Sc4P3Se (space group Pm-3m) / hybrid DFT (HSE06) / highest zone-centre vibration of the computed cell: 318.3 cm⁻¹ / Poisson's ratio (Hill average): 0.217 / longitudinal speed of sound in a polycrystal: 7.196 km/s / transverse speed of sound in a polycrystal: 4.325 km/s / elastic Debye temperature: 534.5 K
Hf12Ir3Pt (space group Fm-3) / PET-MAD-S 1.6 (machine-learned potential) / highest zone-centre vibration of the computed cell: 209.9 cm⁻¹ / energy of mixing from Hf3Pt and Hf3Ir in the Pm-3n structure: -2.915 meV/atom
SnGe7S2Se4Te2 (space group I4mm) / PET-OMat-S (machine-learned potential) / highest zone-centre vibration of the computed cell: 249.3 cm⁻¹
CaMgW2O8 (space group I-4) / SOGGA / highest zone-centre vibration of the computed cell: 899.0 cm⁻¹
Ba4Cu4Co2O4Se3S (space group Amm2) / PET-OMat-S (machine-learned potential) (remark: doubtful: it relaxed to a cell whose proportions differ from the given one's by over 8%) / highest zone-centre vibration of the computed cell: 527.9 cm⁻¹ / energy of mixing from Ba2Cu2CoO2S2 and Ba2Cu2CoO2Se2 in the I4/mmm structure: -0.918 meV/atom
LiH3Si2O6 (space group Fdd2) / DFT (r2SCAN) / highest zone-centre vibration of the computed cell: 3637 cm⁻¹
Au2InBSe4 (space group I-4) / PET-OMat-S (machine-learned potential) / highest zone-centre vibration of the computed cell: 504.4 cm⁻¹
V12Zn3HgN2 (space group I4mm) / SevenNet-0 (machine-learned potential) / highest zone-centre vibration of the computed cell: 559.0 cm⁻¹ / energy of mixing from V6Zn2N and V6Hg2N in the P4/mmm structure: -13.01 meV/atom